HSE run on (10-10) Co2 Ru1 Sc3 Sn3 surface [P-62m], 19.2 Å film finished: calculated E_g = 0.0 eV
r2SCAN+rVV10 run on Pb3 S1 Se1 Te1 [P3m1], As incorporated on the Se sublattice (As_Se) (site 2 of 2), 1 in 6 (remark: doubtful) finished: total magnetic moment per cell = 0.000 Bohr magnetons, largest local magnetic moment (spin contribution) = 0.000 Bohr magnetons
HSE run on Ru2CoCuAl2 [P4/mmm], (110) surface, 8.2 Å film finished: workfunction = 4.7 eV
HSE06+D3(BJ) run on δ-Sb2Te (remark: doubtful) finished: DOS within ~0.4 eV of E_F = 0.134 states/eV per atom
GGA-PBEsol run on B1 Ir4 Mg2 Sc2 [I4/mmm], C incorporated on the B sublattice (C_B), 1 in 4 finished: substitutional energy = 1.4 eV
r²SCAN run on MoCo2Al [Fm-3m], (110) surface, 6.2 Å film finished: workfunction = 4.7 eV
HSE run on (110) ordered Sr0.5Ca1.5Zn surface [P4/mmm], 10.5 Å film finished: calculated E_g = 0.0 eV
GGA-PBEsol run on Li2 Mg1 S1 Se3 Zr1 [Pm] finished: mean nearest-neighbour (NN) distance of selenium for a coordination number of 6 = 2.705 angstrom, mean nearest-neighbour (NN) distance of sulfur for a coordination number of 6 = 2.626 angstrom
PET-OMat-S (machine-learned potential) run on In1 Ni1 Sn1 [F-43m], neutral Sn antisite on the In site (Sn_In), 24-atom cell, from the pure elements finished: formation energy = 0.0 eV
r2SCAN+D4+SOC run on ordered Cd0.8Zn0.2S [R3m] finished: hole effective mass (harmonic mean over directions) = 0.444 m_0
HSE run on Ca2 Li1 N1 Te1 [P4/mmm], Zn incorporated on the Li sublattice (Zn_Li), 1 in 6 (remark: doubtful: it includes the strain energy of another functional's geometry) finished: substitutional energy = 1.1 eV
r²SCAN run on Mg1 Pb1 Pd4 Sn1 Y1 [C2/m] finished: V/N = 19 Å3/atom
r²SCAN run on (010) Cd2 Mg1 S1 Te2 surface [Cm], 6.6 Å film finished: surface energy σ = 0.4 J/m^2
PET-OMat-S+D3(BJ) (machine-learned potential) run on Sc2Te3 (scandium(III) telluride) [R-3c], (0001) face, 13.2 Å film finished: surface energy σ = 0.2 J/m^2
LDA run on Cl1 Hg1 Te1 [P-1], two-dimensional (2D) nanosheet, 2 layers finished: CBM effective mass = 0.23 m_0
AM05 run on Pb4F7I [Cmcm], neutral Pb vacancy (11-fold site), 24-atom cell, from the pure elements (remark: doubtful: it includes the strain energy of another functional's geometry) finished: formation energy = 6.1 eV
LDA run on Tl2Pb2Se3 [P-1], In substituting for Pb, 1 in 8 (remark: doubtful: the moment doesn't fit the electron count, so bands are partly filled on this k-mesh) finished: total magnetic moment per cell = 0.727 Bohr magnetons, largest local magnetic moment (spin contribution) = 0.205 Bohr magnetons
r²SCAN run on Mg2ZrPt3 [P4/mmm], neutral Zr-on-Pt antisite (next to 8 Mg and 4 Pt), 24-atom cell finished: average outward displacement of the defect's nearest neighbors = 0.098 angstrom, largest atomic shift in the host crystal = 0.148 angstrom
HISS+SOC run on (010) Al2 Au2 Zn1 surface [Pmmn], 6.5 Å film (remark: doubtful) finished: DOS within ~0.2 eV of E_F = 0.209 states/eV per atom
PBEsol+DMFT run on (10-10) Co3 Zn1 surface [R-3m], 4.3 Å film finished: calculated E_g = 0.0 eV
r²SCAN run on Bi1 S2 Sc1 [P1], neutral S-site vacancy (V_S) (site 4 of 4), 32-atom cell (remark: doubtful: a reported test of magnetic order or of stability may not show what is said of it) finished: largest atomic shift in the host crystal = 1.827 angstrom
r²SCAN run on (110) B3 W4 surface [C2/m], 11.8 Å film finished: DOS within ~0.2 eV of E_F = 0.446 states/eV per atom
vdW-DF3-opt2 run on Zr2AgAl2 [P4/mbm] finished: DOS within ~0.2 eV of E_F = 0.464 states/eV per atom
HSE03+SOC run on (110) Ag1 In1 La1 Mg1 surface [F-43m], 12.9 Å film finished: DOS within ~0.2 eV of E_F = 0.490 states/eV per atom